Computed values

At the PBE level, ordered Hf0.75Zr0.25O2 (space group Amm2, no. 38) (+1.6% biaxial strain in the (001) plane) shows a maximum first-shell bond length around oxygen of 2.094 Å and a lattice strain Δd/d0 of the (001) planes of -0.589 %. According to r²SCAN, TaW5CN5 (space group P3m1, no. 156) has an enthalpy of formation of -0.02 eV per atom. According to MACE-MPA-0 (machine-learned potential), ordered Mg0.25Cd0.75O (space group P3m1, no. 156) has a min. optical phonon freq. at Γ (imag. as negative) of 39.44 cm-1. According to PBE+D3(BJ), Nb2W2SSe7 (space group P3m1, no. 156) has a cell volume per atom of 20.2 Å³/atom. At the LDA level, CuPt-ordered In0.5Ga0.5As (space group R3m, no. 160) shows an incompressibility of 64 GPa. At the PBEsol level, Na3ScAs2 (space group Cmmm, no. 65) (at 8 GPa) shows an a of 8.035 Å, a unit cell dimension b of 10.47 Å, a c lattice constant of 3.408 Å, a crystallographic density Dx of 3.054 g/cm^3, a mean nearest-neighbour (NN) spacing of 2.604 Å and a min. Na–1NN distance of 2.621 Å. At the r²SCAN level, Sr2NbSnO6 (space group I4/m) shows a cell volume per atom of 13.7 Å³/atom. At the PBEsol level, CuNiSe2 (space group P3m1, no. 156) (-2% biaxial strain in the (0001) plane) shows an average DOS within approximately ±0.4 eV of the Fermi level of 0.514 states/eV per atom, an energy difference ΔE with respect to the unstrained lattice of 7.513 meV per atom and a mean biaxial stress (tension positive) of -3.304 GPa.